Compound  Symmetry  Theory  Remark  avg. NN distance at the Cd site (6 neighbors) [Å]
Sn2Cd3STe4  C2/m  r²SCAN  -  3.023
Zn2SnCdO4  #10  r²SCAN  -  2.399
Sn3Cd3S4Se2  #12  PBEsol  -  2.772
SnCd5SeTe5  Cm  r²SCAN  -  3.028
Sn3Cd4S2Te5  #8  PBEsol  doubtful: the result may have an error that comes from the set-up or the analysis  3.135
Cd4AtI7  #8  r2SCAN+rVV10  -  3.006
CdSn4PbSe6  #10  r²SCAN  -  2.917
CdSn2Te3  #15  r²SCAN  -  3.093
Cd2Ta2O7  C2/m  HSE06  -  2.326
SnCd5S5Se  #6  PBEsol  -  2.727